Computed values

CuTe (space group P4/nmm) by rVV10 -> electronic density of states near the Fermi level (within about 0.2 eV) 0.570 states/eV per atom, ⟨v_F⟩ 5.417 10⁵ m/s
BiAg₃Se₄ (space group #121), +2.4% biaxial strain in the (001) plane by MVS -> electronic density of states near the Fermi level (within about 0.2 eV) 0.462 states/eV per atom
PdHfZr₂Si₄ (space group #6), +3.6% uniaxial strain along [100] by revTPSS -> electronic density of states near the Fermi level (within about 0.2 eV) 0.411 states/eV per atom
AuRuTi₄ (space group #123), +3.6% uniaxial strain along [001] by SCAN -> electronic density of states near the Fermi level (within about 0.2 eV) 0.531 states/eV per atom, uniaxial stress (tension positive) 4.267 GPa
Hf7Te (space group Fm-3m) by MS2 -> electronic density of states near the Fermi level (within about 0.2 eV) 1.180 states/eV per atom
In₇Cd (space group #225) by LDA (remark: doubtful) -> electronic density of states near the Fermi level (within about 0.2 eV) 0.387 states/eV per atom
PbSiGe₂ (space group #25), -0.75% biaxial strain in the (001) plane by LDA -> electronic density of states near the Fermi level (within about 0.2 eV) 0.127 states/eV per atom
GaPd₂SrP (space group #107) by PBEsol -> electronic density of states near the Fermi level (within about 0.2 eV) 0.588 states/eV per atom
Fe₂CsSb₂ (space group #139) by r2SCAN+SOC -> electronic density of states near the Fermi level (within about 0.2 eV) 0.516 states/eV per atom, highest spin moment of any atom 2.393 μB, largest magnitude of the atomic orbital moment μ_L 0.066 μB
Ga₅P₄As (space group #166), on the lattice of In5P4As by r2SCAN (remark: doubtful) -> electronic density of states near the Fermi level (within about 0.2 eV) 0.421 states/eV per atom
GaIn₃Sb₄ (space group #123) by MS-B86bl (remark: doubtful) -> electronic density of states near the Fermi level (within about 0.2 eV) 0.598 states/eV per atom
Mn₄ScLuC₄ (space group #22), +1.2% biaxial strain in the (001) plane by MVS -> electronic density of states near the Fermi level (within about 0.2 eV) 0.752 states/eV per atom